First-principles data

Q: What does r2SCAN+rVV10 give for AlN(10-10), with one OH on each top Al and one H on each top N, after replacing 1.1 OH per nm² by Br (0.93 nm² cell) (remark: from a provisional projection; the starting surface has a lower form)?
A: The initial mean ICOHP of intact Al–N backbonds, surface Al later bonded to 1 added Br is -5.43 eV and the mean ICOHP of the intact Al–N back bonds after modification, for surface Al bonded to 1 added Br is -5.47 eV.

Task: estimate the r2SCAN+rVV10 result for rearranged bare β-Si3N4(0001) after chlorine adsorption to a coverage of 12.0 nm⁻² (A = 1.50 nm² per surface cell) (remark: a rebuilt layer, which a real surface needn't reach; from a provisional projection).
Answer: initial mean ICOHP of intact Si–N backbonds, surface Si later bonded to 1 added Cl -7.75 eV and mean ICOHP of the intact Si–N back bonds after modification, for surface Si bonded to 1 added Cl -8.14 eV

Task: estimate the r2SCAN+rVV10 result for GaN(10-10):F,H (one F per top Ga, one H per top N) with 1.0 N nm⁻² each swapped for 3 F (A = 0.99 nm² per surface cell) (remark: a rebuilt layer, which a real surface needn't reach; from a provisional projection).
Answer: initial mean ICOHP of intact Ga–N backbonds, surface Ga later bonded to 1 added F -5.69 eV and mean ICOHP of the intact Ga–N back bonds after modification, for surface Ga bonded to 1 added F -6.12 eV